Computed values

r²SCAN predicts that Al3Sn [I4/mmm] has an a-axis length of 4.226 Å and a unit-cell edge length c of 8.412 Å.
PBE+D3(BJ) gives Pd at the Pt position in PtTe (platinum telluride) [R-3m] (site fraction 1/14) an a-axis length of 3.970 Å, a unit-cell edge length c of 19.63 Å, an average nearest-neighbor distance at the 6-coordinate dopant site of 2.664 Å and a relative variation of the volume per atom of -0.061 %.
GGA-PBE gives Hg substituting for In in Cs6InAs3 [P21/m] (1 in 4) an a-axis length of 10.88 Å, a cell length b of 6.446 Å, a unit-cell edge length c of 12.43 Å, an average nearest-neighbor distance at the 3-coordinate dopant site of 2.710 Å and a relative variation of the volume per atom of -0.024 %.
GGA-PBE predicts that Tl at the Hg position in HgAl2S4 (mercury aluminum sulfide) [I41/amd] (site fraction 1/4) has an a-axis length of 7.408 Å, a unit-cell edge length c of 10.44 Å, an average nearest-neighbor distance at the 4-coordinate dopant site of 2.636 Å and a relative variation of the volume per atom of 1.918 %.
GGA-PBEsol gives Co8GeSi7 [R3] an a-axis length of 6.229 Å and a unit-cell edge length c of 15.31 Å.
GGA-PBE predicts that Mg at the In position (next to 3 As and 1 Sb) in In2AlAsSb2 [P3m1] (x_Mg = 12.5%) has an a-axis length of 4.456 Å, a unit-cell edge length c of 11.05 Å, an average nearest-neighbor distance at the 4-coordinate dopant site of 2.698 Å and a relative variation of the volume per atom of -1.070 %.
GGA-PBE gives Bi substituting for Ti in HfTiO4 [I-4m2] (1 in 5) an a-axis length of 3.951 Å, a unit-cell edge length c of 10.40 Å, an average nearest-neighbor distance at the 6-coordinate dopant site of 2.215 Å and a relative variation of the volume per atom of 4.571 %.
r²SCAN predicts that In at the Sn position in SnGeTe2 [Cm] (site fraction 1/9) (remark: doubtful: the cells may differ in a second way, such as a distortion that only some of them made, so their differences needn't come from the stated change) has an a-axis length of 7.913 Å, a cell length b of 4.305 Å, a unit-cell edge length c of 7.573 Å, an average nearest-neighbor distance at the 6-coordinate dopant site of 3.184 Å and a relative variation of the volume per atom of -0.841 %.
GGA-PBE predicts that SnGe3SeTe3 [P1] (-1% biaxial strain in the (001) plane, indexed on the ordered cell) has an a-axis length of 4.189 Å, a cell length b of 7.336 Å and a unit-cell edge length c of 7.715 Å.
r²SCAN predicts that ZrVSi4 (zirconium vanadium silicide) [F222] has an a-axis length of 4.847 Å, a cell length b of 8.379 Å, a unit-cell edge length c of 8.639 Å, a calculated density of 4.818 g/cm3, an average nearest-neighbor distance of 2.553 Å and a mean interatomic distance between zirconium and its 10 nearest neighbouring atoms of 2.719 Å.
GGA-PBEsol predicts that zinc metastannate (ZnSnO3) [R32] has an a-axis length of 5.278 Å and a unit-cell edge length c of 14.22 Å.
PBE+D3(BJ) gives ScSbSe2Te [R3m] an a-axis length of 3.982 Å and a unit-cell edge length c of 28.64 Å.